Calculated properties

| Crystal | Symmetry | Functional | Remark | Mixing energy relative to SnTe and SnS in the Fm-3m structure [meV per atom] |
|---|---|---|---|---|
| Sn4Te3S | Pm-3m | LDA (VWN) | doubtful: it includes the strain energy of another functional's geometry | 60.78 |